[HSE] θ-Al2O3 in C2/m, Ga on Al's site next to Hf on Al's site, charge 0, spin 1/2, on the Al site with 4 O at a mean 1.77 Å and the Al site with 6 O at a mean 1.93 Å, about C1 symmetry, nucleus: O with 2 Al at 1.76 to 1.80 Å and 1 Ga at 1.87 Å, 3.24 Å from the atom with the most spin (remark: this charge is never the stable one): local p-channel spin population (PAW-sphere projection) = 0.072 electrons
[r²SCAN+rVV10] stibnite Sb2S3 in Pnma, interstitial Al: dNN(Al–S) at q = +3 = 2.22 Å, dNN(Al–S) at q = +1 = 2.22 Å
[PBE0-D3(BJ) on r²SCAN+rVV10 geometries] low-density SiO2 glass, reaction Si-O + HCl → Si-Cl + H-O of one molecule with one Si-O bond, single 1.62 Å bond picked for low TS energy, attacked Si 4-fold coordinated by O, leaving O 2-fold coordinated by Si, bond angle at that O 123° (remark: the glass is a bond-switching model): computed HOMO–LUMO gap at Γ of the initial molecule-free cell = 8.24 eV, computed Γ-point band gap of the supercell in the pre-reaction complex = 7.77 eV
[harmonic transition-state theory on optB88-vdW//rev-vdW-DF2] the reaction Mo(N(CH3)2)4* → Mo(N(CH3)2)3* + N(CH3)2* on Si-terminated tetragonal MoSi2(112) precovered with 19.4 Mo per nm², 1.65 nm² cell (remark: the same calculation in rev-vdW-DF2 missed its lab check on clean surfaces' barriers; may be too fast, as any rise to the separated fragments isn't counted): decadic logarithm of the forward rate coefficient in s⁻¹ at 200 °C = 10.0, decadic logarithm of the forward rate coefficient in s⁻¹ at 300 °C = 10.5, decadic logarithm of the forward rate coefficient in s⁻¹ at 400 °C = 10.8, reactive sticking coefficient at 300 °C (log10) = 0.0
[rev-vdW-DF2] sublimation 1/4 Zn4(C5H9O)4(Et)4(s) → ZnC7H14O(g) (C5H9O has SMILES [O-]CC1CCC1), molecular solid, I41/a, 2 f.u. per primitive cell (remark: this method missed its lab check on differences between like compounds): ΔE_ZPE (gas minus crystal) = -3.6 kJ/mol
[r²SCAN] IrO2 in P42/mnm, V_Ir–Cl complex, Cl adjacent to 4 O: Bader charge on Cl = 0.61 e, chlorine atomic volume V from Bader partitioning = 13.3 Å³
[r²SCAN] amorphous Ga-Zn oxide (Ga:Zn = 1:2), O atom (bonded to 3 Zn; to 4 Zn without the defect; 3.69 Å from the defect) at an O vacancy (charge 0; the missing O was bonded to 1 Ga and 2 Zn; nearest metals Zn at 1.6 Å, Zn at 1.6 Å, Ga at 1.6 Å, Zn at 3.3 Å and Zn at 3.4 Å) (remark: such values missed their lab check; a learned potential made the glass): ¹⁷O QCC (C_Q) = 3.00 MHz, quadrupolar asymmetry = 0.08
[r²SCAN] amorphous indium gallium oxide with an atomic In:Ga ratio of 1:2, Ga atom (bonded to 4 O; 2.55 Å from the defect) at an O vacancy (charge +2; the missing O was bonded to 2 In and 1 Ga; nearest metals In at 1.6 Å, Ga at 2.6 Å, In at 2.6 Å, Ga at 3.1 Å and Ga at 3.6 Å) (remark: not checked against measurements; a learned potential made the glass; includes a lasting rearrangement of the glass; without the cell's charged background, about 0.2 eV higher per unit of positive charge; with the core hole its sign may differ): initial-state gallium 1s core-electron binding energy minus its mean value in the film without defects = 0.02 eV, Ga 1s BE shift (initial state only, same atom, defective minus pristine) = 0.29 eV
[r²SCAN+rVV10] Si,Sn-codoped polar orthorhombic HfO2 (Pca2₁) with 6.25% Si and 6.25% Sn on the cation sites, mechanically free, single SQS configuration Hf28Si2Sn2O64, uniform polarization flip, spacer layers turn polar and polar layers turn into spacers (remark: the polar phase is strongly distorted): mean distance moved by the anions relative to the cations = 0.352 Å, path-averaged dynamical charge of the anion = -1.90 e
[HSE] ferroelectric LiO3Ta, point defect Re_Ta (remark: spin-orbit coupling matters here, and is left out; less sure for a partly filled d or f shell; the host's gap is unsure): (+2/+1) level relative to the valence band maximum = 2.85 eV, (+2/+1) level's depth below the conduction band minimum = 2.57 eV, (+1/0) level relative to the valence band maximum = 3.12 eV, (+1/0) level's depth below the conduction band minimum = 2.31 eV, (0/−1) level relative to the valence band maximum = 3.38 eV, (0/−1) level's depth below the conduction band minimum = 2.05 eV
[r²SCAN+rVV10] short-circuited Ru(0001)/Hf0.5Zr0.5O2(111)/Ru(0001) capacitor with a polar Pca2_1 film, 6 cation planes thick, ordered alloy, hcp Ru strained to fit the film, abrupt single-domain model, polarization counted from cubic fluorite, with Sc in place of all the outermost cations and 1/2 O removed for each outermost cation at its top interface, polarized toward the top interface, at the interface that the polarization points toward (remark: not checked against measurements): height of the first electrode layer above the film's outermost cations = 2.68 Å, buckling of the first electrode layer = 0.15 Å, areal charge density σ of the nearer electrode half from Bader analysis = -1.40 e/nm², average Bader charge per O atom in the film's outermost O layer = -1.26 e, largest outward offset of the film's O from its terminal cation layer = 0.93 Å
[r²SCAN on HSE06 geometries] m-O2Zr, point defect W_Zr, charge +1, spin 1/2, about C1 symmetry, nucleus: Zr with 7 O at 2.04 to 2.27 Å, 3.33 Å from the atom with the most spin (remark: not checked against measurements): quadrupolar coupling constant of ⁹¹Zr = -24.8 MHz
[DFT-LDA] rock salt Zn0.67Mg0.33O with Be on 4.17% of the cation sites, stress-free, one quasi-random Zn30Mg16Be2O48 cell (remark: the same calculation in r2SCAN+rVV10 missed its lab check): total energy relative to the wurtzite structure = 84.8 meV per formula unit
[HSE06 ΔSCF on r²SCAN+rVV10 geometries] (-111) face of monoclinic-phase HfO2 hydroxylated to 2.3 terminal and 2.3 bridging OH nm⁻² with 2.3 coadsorbed H2O nm⁻², Mg atom (in C5H5Mg; bonded to 5 C, and to 3 O of the surface) of the adsorbed product of the step O-H* + MgCp2 → O-Mg(C5H5)* + CpH, surface coverage 0.76 nm⁻² (remark: its lab check passed, but had no case like this; its calibration, in a metal, may not carry over; the product may have lower forms): Mg 2p3/2 binding energy (referenced to the vacuum level of the adsorbate-free surface, calibrated to one measured line) = 55.04 eV
[r²SCAN] near-interface O interstitial in the o-Hf0.5Zr0.5O2(100)/a-SiO2 stack, 0.1 Å into the orthorhombic Hf0.5Zr0.5O2 from interface 1, bonded to 2 Hf + 1 Zr at charge +1, bonded to 1 Hf + 1 Si + 1 Zr at charge -2 (remark: one site in one model; the defect moves or rebonds away from this site; the same calculation in HSE06 missed its lab check): effective electron correlation energy, U_eff, of the defect in charge state 0 = 0.75 eV, effective electron correlation energy, U_eff, of the defect in charge state -1 = -0.91 eV
[HSE] intralayer N interstitial in free-standing monolayer InSe (remark: such sites, shapes and spins missed their lab check): μ_spin, net, at charge +1 = 0.0 μ_B, minimum N–Se distance for defect charge +1 = 1.87 Å, N Bader charge, charge state +1 = -1.37 e, μ_spin, net, at charge 0 = 1 μ_B, minimum N–In distance for defect charge 0 = 2.08 Å, N Bader charge, charge state 0 = -1.10 e
[r²SCAN] InP, (Si_In–V_In) defect complex, charge -1, C1 symmetry, atom: the defect's Si, with 4 P as neighbours (remark: a nearby empty level may soften the modes too much): largest principal self-force constant with all other atoms frozen = 13.7 eV/Å², intermediate principal value of the onsite force-constant tensor Φii (all other atoms clamped) = 10.9 eV/Å², smallest eigenvalue of the on-site force-constant matrix with all other atoms held fixed = 10.7 eV/Å²
[harmonic transition-state theory on rev-vdW-DF2] Cl loss from adsorbed Al(CH3)2Cl to give Al(CH3)2* and Cl* on the Al/Co termination of CoAl(110) after preadsorption of 6.6 CO/nm², surface cell area 0.91 nm² (remark: this method missed its lab check on clean surfaces' barriers; any barrier to entering the layer is left out; may be too fast, as any rise to the separated fragments isn't counted): base-10 logarithm of the reaction probability per incident gas molecule at 300 °C, if not blocked by the layer = -2.6
[r²SCAN] Zn2SnO4 (P4122) with a 6.25% Sb fraction on the Sn sublattice (7.7×10²⁰ cm⁻³), periodic dopants in the neutral charge state, lattice vectors of the r2SCAN-relaxed undoped host, spin-orbit effects omitted (remark: not checked against measurements): doping-induced valence band edge shift (aligned at the host cores) = -0.030 eV, valence-band-edge spectral weight after doping = 99 %, antimony character of the valence band edge = 0.0 %, shift of the conduction band minimum on doping, referenced to the host atomic cores = -0.089 eV, spectral weight retained by the conduction band edge = 99 %, percentage contribution of antimony to the conduction band minimum (CBM) = 3.3 %
[HSE] c-In2O3, diffusion of interstitial nickel, path: the lowest for long-range travel, charge +2 (remark: the supercell may bias an open shell's anisotropy; a loosely converged saddle; not checked against measurements): ΔP_min, lowest principal value of the transition-state elastic dipole tensor less the orientational average of the ground-state one (P > 0 for expansion) = 0.6 eV, intermediate principal value of the saddle-point elastic dipole tensor relative to the orientation-averaged ground state (positive = expansive) = 9.8 eV, largest principal value of the saddle-point elastic dipole tensor relative to the orientationally averaged ground-state dipole tensor (positive for lattice expansion) = 11.5 eV
[r²SCAN on HSE06 geometries] C in Fd-3m, Sn on C's site next to a vacancy of C, charge -1, spin 1/2, about C2h symmetry, nucleus: C with 4 C at 1.54 to 1.55 Å, 2.41 Å from the atom with the most spin, mean of 4 alike (remark: in a test radical the isotropic part was over 25% off the all-electron value): A_iso(¹³C) = 11.8 MHz, dipolar ¹³C hyperfine coupling constant T (A∥ = a_iso + 2T) = 1.89 MHz
[rev-vdW-DF2] Rh(acac)(cod) adsorbed on Rh(111) precovered with 5.7 CO per nm², 1.57 nm² cell, acac: acetylacetonate, cod: 1,5-cyclooctadiene: d_max(Rh-C) within the adsorbate = 2.17 Å
[RPBE on r²SCAN+rVV10 geometries] shorted metal-ferroelectric-metal structure of Pca2_1 HfO2(001) with Ti-terminated TiN(111) as top and bottom electrodes, 8 cation planes thick, rock-salt TiN strained to fit the film, abrupt single-domain model, polarization counted from cubic fluorite, with 1/2 O removed and 1/2 F added for each outermost cation at its top interface, polarized away from the top interface (remark: not checked against measurements; includes any change in the interface's reconstruction): energy change from the stoichiometric interface (relative to O2 and F2 at 0 K, uncorrected) = 0.81 eV per O replaced
[HSE06 on r²SCAN+rVV10 geometries] freestanding (0001)-oriented film of wurtzite AlN (P63mc, 6 cation layers thick), 2×2 cell, with 1 × (Cl⁻ added on the positive face and H⁺ added on the negative face) per 33 Å² cell, faces named by its polarization as cut (remark: not checked against measurements; the film left that phase as it relaxed, and what it became depends on the search; sensitive to the arrangement of H): vacuum level difference between the polar faces (positive minus negative) = 4.08 eV